crystal & space group & functional & remark & formation energy referenced to the C2 phases of Zn$_{5}$S$_{3}$Te$_{2}$ and Cd$_{5}$S$_{3}$Te$_{2}$ [meV/atom] \\
\hline
Cd$_{3}$Zn$_{2}$S$_{3}$Te$_{2}$ & C2 & PBEsol+D3(BJ) & doubtful: it includes the strain energy of another functional's geometry & 4.680 \\